{"compound": "AcZnPuO6", "space_group": "P312", "method": "r2SCAN", "mh* (ab plane) [m0]": 2.4, "hole effective mass along the c axis [m0]": 2.9}
{"compound": "ordered SrTe0.2Se0.8", "space_group": "I4/m", "method": "r²SCAN+rVV10", "mh* (ab plane) [m0]": 0.78, "hole effective mass along the c axis [m0]": 0.86}
{"compound": "FrIF4", "space_group": "I4/mcm", "method": "r2SCAN", "mh* (ab plane) [m0]": 50, "hole effective mass along the c axis [m0]": 20}
{"compound": "Th(CO3)2", "space_group": "C2/c", "method": "r2SCAN", "hole effective mass along the b axis [m0]": 2.9, "effective mass of holes at 11° to the ab-plane normal [m0]": 3.4, "mh* (11° from a) [m0]": 7.4}